[r²SCAN] copper (Cu) [#225], Re_Cu at the ESF on the (111) plane (remark: this method missed its lab check): Δγ per 1% of sites (dilute random solution estimate) = 5.0 mJ/m²
[r²SCAN] Os [P63/mmc], Zr on Os's site at the I2 stacking fault on (0001) (remark: this method missed its lab check): Δγ per 1% of sites (dilute random solution estimate) = -32.6 mJ/m²
[r²SCAN] elemental ruthenium (Ru) [#194], Ta solute atom at an Ru lattice site near the I2 SF on (0001) (remark: this method missed its lab check): Δγ per 1% of sites (dilute random solution estimate) = -14.5 mJ/m²
[r2SCAN (VASP)] aluminium (Al) [#225], substitutional Ni on the Al site at the (111) intrinsic stacking fault (remark: this method missed its lab check): Δγ per 1% of sites (dilute random solution estimate) = 5.1 mJ/m²
[r²SCAN] zirconium (Zr) [#194], Fe solute atom at an Zr lattice site near the I2 SF on (0001) (remark: this method missed its lab check): Δγ per 1% of sites (dilute random solution estimate) = -9.1 mJ/m²
[r²SCAN] platinum (Pt) [#225], substitutional Mo on the Pt site at the (111) intrinsic stacking fault (remark: this method missed its lab check): Δγ per 1% of sites (dilute random solution estimate) = -6.1 mJ/m²
[r²SCAN] iridium (Ir) [#225], substitutional Al on the Ir site at the (111) intrinsic stacking fault (remark: this method missed its lab check): Δγ per 1% of sites (dilute random solution estimate) = -21.9 mJ/m²
[r2SCAN (VASP)] Ag [Fm-3m], Ga on Ag's site at the intrinsic stacking fault on (111) (remark: this method missed its lab check; no larger than its uncertainty): Δγ per 1% of sites (dilute random solution estimate) = -0.7 mJ/m²
[r²SCAN] gold (Au) [#225], substitutional V solute on the Au site at a coherent (111) twin boundary (remark: this method missed its lab check; an electronic state is unsure): Δγ per 1% of sites (dilute random solution estimate) = 1.5 mJ/m²
[r2SCAN (VASP)] indium monoantimonide (InSb) [#216], substitutional Sb on the In site at the (111) intrinsic stacking fault, charge state 0 (remark: not checked against measurements; the reference site may not be converged; no larger than its uncertainty): change in the fault energy per 1% of sites (of the In sites, estimated for a dilute random solution) = -0.8 mJ/m²